{"formula": "VPd8", "sg": "I4/mmm", "case": "Pt substituting for Pd (next to 10 Pd and 2 V), 1 in 24", "xc": "r2SCAN+SOC", "remark": "doubtful: it includes the strain energy of another functional's geometry", "energy of substitution [eV]": -0.23}